Ar trapped at a vacancy of Al in CoAl in Pm-3m (Ar coordination: 8 Co + 6 Al) was studied in r2SCAN (remark: run without spin, though r2SCAN would give the crystal moments), where its Bader charge of Ar equals -0.26 e and its Bader volume of Ar equals 13.2 Å³.
Ar trapped at a vacancy of N in WN in Pm-3m (Ar next to 4 W and 8 N) was studied in r2SCAN, where its Bader charge of Ar equals -0.22 e and its Bader volume of Ar equals 13.8 Å³.
One Ar atom in non-crystalline Y$_{2}$O$_{3}$ (at the transition state in the bottleneck of one simulation cell, centered 1.71 Å from the nearest atom of the unperturbed glass, shortest contact Ar···O 2.61 Å) was studied in r2SCAN+rVV10 (remark: a learned potential made the glass; bonds of the glass change; a lower path may be missing), where its Bader charge of Ar equals -0.08 e, its largest displacement of an atom of the glass equals 1.00 Å and its strain energy of the glass equals 2.42 eV.
Within r2SCAN+rVV10, one Ar atom in non-crystalline Hf$_{2}$Si$_{2}$O$_{5}$N$_{2}$ (at one cell's bottleneck, in a ring of 3 Hf, 1 Si, 3 N and 1 O atoms, centred 2.22 Å from the nearest atom of the undisturbed glass, closest contact Ar to N 2.50 Å, at the transition state) (remark: a learned potential made the glass) is found to have a Bader charge of Ar of -0.04 e, a largest displacement of an atom of the glass of 0.45 Å and a strain energy of the glass of 1.02 eV.
An Ar$_\text{i}$ center in Ni$_{3}$Si in Pm-3m (alternative low-energy site, Ar kicks out a host Si atom and occupies its site, coordinated by 10 Ni and 2 Si, 0.53 Å from the nearest ideal Si position, with host Si displaced off-lattice) was studied in r2SCAN, where its Bader charge of Ar equals -0.24 e and its Bader volume of Ar equals 12.8 Å³.
Within r2SCAN, Ar trapped at a vacancy of Ta in Ta$_{2}$N in P-31m (Ar coordination: 4 N + 5 Ta) is found to have a Bader charge of Ar of -0.22 e and a Bader volume of Ar of 14.8 Å³.